Simulation summary

1. FrCsPtH2 (space group Cmcm): PBEsol computed band gap 1.4 eV
2. MgCd2Zn2O5 (space group Imm2): HSE06 computed band gap 1.8 eV
3. KH2PO3S (space group Cm): r2SCAN computed band gap 5.4 eV
4. CaYPS (space group R3m): PBEsol computed band gap 0.4 eV
5. NiBi2 (space group C2/m), external pressure of 0.5 GPa: SG4 computed band gap 0.0 eV
6. TlInSe2O6F2 (space group Pm): HSEsol+SOC computed band gap 3.3 eV
7. MgCd7Te8 (space group P3m1): LDA computed band gap 0.7 eV
8. Cd5AuAg2 (space group Immm): MS-PBEl computed band gap 0.0 eV